1. NbZr4C5 [I4/mmm], (110) slab: r²SCAN fluorine adsorption energy calculated with the r²SCAN functional -1.206 eV
2. ThCu3 [Pmmn], (001) surface, slab: large: r²SCAN fluorine adsorption energy calculated with the r²SCAN functional -2.913 eV
3. BaCu9Sn4 [I4/mcm], (001) surface: r²SCAN fluorine adsorption energy calculated with the r²SCAN functional -1.219 eV
4. Nb3HfC4 [Pm-3m], (100) slab: r²SCAN fluorine adsorption energy calculated with the r²SCAN functional -1.652 eV
5. AlGa3Ti2 [I-4m2], (116) slab, slab: large: r²SCAN fluorine adsorption energy calculated with the r²SCAN functional -1.774 eV
6. Ti6Ir7Al16 [Fm-3m], (111) surface: r²SCAN fluorine adsorption energy calculated with the r²SCAN functional -3.199 eV
7. Hf4N5 [I4/m]: r²SCAN fluorine adsorption energy calculated with the r²SCAN functional -2.288 eV
8. Ta2La3N6 [I4/mmm], (103) slab, slab: large: r²SCAN fluorine adsorption energy calculated with the r²SCAN functional -3.53 eV
9. ZrPt [Cmcm], (010) surface, slab: large: r²SCAN fluorine adsorption energy calculated with the r²SCAN functional -2.124 eV
10. Ta2HfC3 [Immm]: r²SCAN fluorine adsorption energy calculated with the r²SCAN functional -1.686 eV
11. Ga3CoZr3 [C2/m], (20-1) slab: r²SCAN fluorine adsorption energy calculated with the r²SCAN functional -2.204 eV
12. Mo8Ta [I4/mmm]: r²SCAN fluorine adsorption energy calculated with the r²SCAN functional -1.84 eV
13. NiHfGe [Pnma]: r²SCAN (remark: −2.01 eV on another face) fluorine adsorption energy calculated with the r²SCAN functional -2.65 eV
14. SnNb2C MAX phase [P63/mmc], (0001) slab, slab: large: r²SCAN fluorine adsorption energy calculated with the r²SCAN functional -2.352 eV
15. HfCo4Al [F-43m], (111) surface: r²SCAN fluorine adsorption energy calculated with the r²SCAN functional -1.622 eV
16. CuTi2Si2 [C2/m], (112) slab, slab: large: r²SCAN fluorine adsorption energy calculated with the r²SCAN functional -1.87 eV
17. Al3TiZr2 [P63/mmc], (10-10) slab: r²SCAN fluorine adsorption energy calculated with the r²SCAN functional -2.651 eV
18. AgTiZr [I4mm], (001) slab: r²SCAN fluorine adsorption energy calculated with the r²SCAN functional -2.654 eV
19. Zr3Tc2Tl [P-3m1], (11-20) surface, slab: large: r²SCAN fluorine adsorption energy calculated with the r²SCAN functional -2.458 eV
20. Fe5Ni3 [Cmmm], (221) surface: r²SCAN fluorine adsorption energy calculated with the r²SCAN functional -1.245 eV
21. InZr2N [P63/mmc], (0001) slab, slab: large: r²SCAN fluorine adsorption energy calculated with the r²SCAN functional -3.101 eV
22. Cu3Ti5 [P4/mmm], (001) slab: r²SCAN fluorine adsorption energy calculated with the r²SCAN functional -2.359 eV
23. full-Heusler AlMnCo2, (110) slab: r²SCAN fluorine adsorption energy calculated with the r²SCAN functional -1.174 eV
24. Zn2TiZr [P4/mmm], (110) slab: r²SCAN fluorine adsorption energy calculated with the r²SCAN functional -2.64 eV
25. Ti3HfN2 [Amm2], (010) slab: r²SCAN fluorine adsorption energy calculated with the r²SCAN functional -3.423 eV
26. MgZr2In3 [Cmmm]: r²SCAN (remark: −2.64 eV on another face) fluorine adsorption energy calculated with the r²SCAN functional -2.167 eV
27. Cu4Zr3Ge2 [P-62m]: r²SCAN fluorine adsorption energy calculated with the r²SCAN functional -2.586 eV
28. Zr6N [P-31m]: r²SCAN (remark: −3.27 eV and −3.11 eV on other faces) fluorine adsorption energy calculated with the r²SCAN functional -2.552 eV
29. Ti4MgN5 [Immm]: r²SCAN fluorine adsorption energy calculated with the r²SCAN functional -1.725 eV
30. Zr2Sb [I4/mmm], (001) surface: r²SCAN fluorine adsorption energy calculated with the r²SCAN functional -2.182 eV
31. Ti2Zr3Si3 [P63/mcm], (10-10) slab: r²SCAN fluorine adsorption energy calculated with the r²SCAN functional -3.192 eV
32. MnAl2 [Immm], (100) surface: r²SCAN fluorine adsorption energy calculated with the r²SCAN functional -1.855 eV